Computed values

[GGA-PBEsol] Cu2SnP2 (P-3m1): volume = 16.4 Å3/atom